First-principles data

When the reaction Ge2H6(g) → GeH3* + GeH3* (dissociative adsorption; the two halves go to facing atoms of two dimer rows) at whichever two nearby dimer atoms give the lowest path (bare Si and bare Si) on clean Si(001)-(2×1) (surface cell area 2.36 nm²) is calculated with transition-state theory on r2SCAN+rVV10 (remark: this method missed its lab check on barriers; a state with two lone dangling bonds may have a lower, spin-polarized form), the log10 of the gas-surface reaction rate in s⁻¹ per free site at a reactant gas pressure of 1 Torr and 400 °C is 1.8, the log10 of the gas-surface reaction rate in s⁻¹ per free site at a reactant gas pressure of 1 Torr and 600 °C is 1.8, the log10 of the gas-surface reaction rate in s⁻¹ per free site at a reactant gas pressure of 1 Torr and 800 °C is 1.9, the log10 of the gas-surface reaction rate in s⁻¹ per free site at a reactant gas pressure of 1 Torr and 1000 °C is 2.0, the lg(k/s⁻¹), adsorbed state → TS, at 400 °C is 7.9 and the lg(k/s⁻¹), adsorbed state → TS, at 600 °C is 9.0.
We ran transition-state theory on ωB97M-V//r2SCAN+rVV10 on the reaction O-HfCl3* + H2 → O-HfHCl2* + HCl (co-reactant's ligand exchange; following O-H* + HfCl4 → O-HfCl3* + HCl; the grafted Hf is bonded to one O and one OH of the surface) on hydroxylated α-cristobalite SiO₂(101) with 4.9 single silanols per nm² (surface cell area 1.63 nm²) (remark: r2SCAN+rVV10 missed its lab check on barriers; the products lie above the transition state) and found that its log10 of the gas-surface reaction rate in s⁻¹ per free site at a reactant gas pressure of 1 Torr and 100 °C is -20.8, its log10 of the gas-surface reaction rate in s⁻¹ per free site at a reactant gas pressure of 1 Torr and 200 °C is -15.7, its log10 of the gas-surface reaction rate in s⁻¹ per free site at a reactant gas pressure of 1 Torr and 300 °C is -12.4 and its log10 of the gas-surface reaction rate in s⁻¹ per free site at a reactant gas pressure of 1 Torr and 400 °C is -10.1.
When the etch step CF4(g) → CF2 (on 1 N) + 2 F (each on 1 Si) (CF4 breaking its C-F bond) on bare β-Si3N4(0001) (1.50 nm² cell) is calculated with transition-state theory on RPBE//r2SCAN+rVV10 (remark: not checked against measurements; the surface is metastable, as it has a lower form), the log10 of the rate of passing over the activation barrier in s⁻¹ per available site, gas reactant at 1 Torr, 25 °C is -10.1, the log10 of the rate of passing over the activation barrier in s⁻¹ per available site, gas reactant at 1 Torr, 250 °C is -4.6 and the log10 of the rate of passing over the activation barrier in s⁻¹ per available site, gas reactant at 1 Torr, 600 °C is -1.4.
We ran transition-state theory on HSE06-D3(BJ)//r2SCAN+rVV10 with a ωB97M-V cluster correction on the reaction AsH3(g) → AsH2* + H* (dissociative adsorption) at the two atoms of one dimer (bare Ge and bare Ge) on otherwise H-covered Ge(001)-2×1 (2.56 nm² cell) (remark: r2SCAN+rVV10 missed its lab check on barriers) and found that its log10 of the gas-surface reaction rate in s⁻¹ per free site at a reactant gas pressure of 1 Torr and 300 °C is 0.9, its log10 of the gas-surface reaction rate in s⁻¹ per free site at a reactant gas pressure of 1 Torr and 400 °C is 1.2, its log10 of the gas-surface reaction rate in s⁻¹ per free site at a reactant gas pressure of 1 Torr and 500 °C is 1.4, its lg(k/s⁻¹), adsorbed state → TS, at 300 °C is 4.6, its lg(k/s⁻¹), adsorbed state → TS, at 400 °C is 5.8 and its lg(k/s⁻¹), adsorbed state → TS, at 500 °C is 6.6.
We ran transition-state theory on HSE06-D3(BJ)//r2SCAN+rVV10 on the reaction GaCl3(g) + H* → GaCl2* + HCl(g) (exchange with a surface group; the two bonds swap partners) at a surface Ge atom next to Ge on H-passivated Si(001)-(2×1) (surface cell area 2.36 nm²) (remark: not checked against measurements) and found that its log10 of the gas-surface reaction rate in s⁻¹ per free site at a reactant gas pressure of 1 Torr and 400 °C is 0.1, its log10 of the gas-surface reaction rate in s⁻¹ per free site at a reactant gas pressure of 1 Torr and 600 °C is 0.7, its log10 of the gas-surface reaction rate in s⁻¹ per free site at a reactant gas pressure of 1 Torr and 800 °C is 1.1, its log10 of the gas-surface reaction rate in s⁻¹ per free site at a reactant gas pressure of 1 Torr and 1000 °C is 1.4, its lg(k/s⁻¹), adsorbed state → TS, at 400 °C is 5.3 and its lg(k/s⁻¹), adsorbed state → TS, at 600 °C is 7.1.
When the etch step CHF3(g) → CF2 (near the surface, with no covalent bond to it) + F (on 1 Hf) + H (on 1 O) (CHF3 breaking its C-F bond) on bare amorphous HfO2 (1.19 nm² cell) is calculated with transition-state theory on r2SCAN+rVV10 (remark: not checked against measurements; one patch of a glass that a learned potential made), the log10 of the rate of passing over the activation barrier in s⁻¹ per available site, gas reactant at 1 Torr, 600 °C is 4.5, the log10 of the rate coefficient in s⁻¹ for crossing the activation barrier from the adsorbed state, 25 °C is 5.9, the log10 of the rate coefficient in s⁻¹ for crossing the activation barrier from the adsorbed state, 250 °C is 8.8 and the log10 of the rate coefficient in s⁻¹ for crossing the activation barrier from the adsorbed state, 600 °C is 10.5.
When the reaction SiHCl3(g) → SiHCl2* + Cl* (dissociative adsorption; SiHCl2 goes to the C atom and Cl to the Si atom) at an atom of a step's edge and a top atom bonded to it (bare Si and bare C) on otherwise H-covered 4H-SiC(000-1) with bilayer steps (2.62 nm² cell) is calculated with transition-state theory on HSE06-D3(BJ)//r2SCAN+rVV10 (remark: r2SCAN+rVV10 missed its lab check on barriers), the log10 of the gas-surface reaction rate in s⁻¹ per free site at a reactant gas pressure of 1 Torr and 1100 °C is 3.4, the log10 of the gas-surface reaction rate in s⁻¹ per free site at a reactant gas pressure of 1 Torr and 1350 °C is 3.2 and the log10 of the gas-surface reaction rate in s⁻¹ per free site at a reactant gas pressure of 1 Torr and 1600 °C is 3.0.